Simulation summary

Formula; Symmetry; Functional; net magnetization [μ_B/atom]
Hf4 K2 O9; R-3m; DFT-r2SCAN; 0.00